DFT results

In experiments on ZnS (zincblende, F-43m) at ambient pressure, the band gap is 3.7 eV (300 K). r²SCAN gives sphalerite (ZnS) (at 6 GPa) a theoretical minimum direct band gap of 2.834 eV.
DFT-LDA predicts that PbHfCSn in P3m1, No. 156 has an electronic density of states near the Fermi level (within about 0.4 eV) of 0.411 states/eV per atom.
PBE+D3(BJ) predicts that Te in C2/m, No. 12 has an electronic density of states near the Fermi level (within about 0.4 eV) of 0.521 states/eV per atom and a relative total energy (P3121 phase taken as zero) of 24.31 meV atom⁻¹.
GGA-PBEsol predicts that ordered Ta0.25Nb0.75O2 in C2/m, No. 12 has a formation energy per atom of -2.63 eV/atom.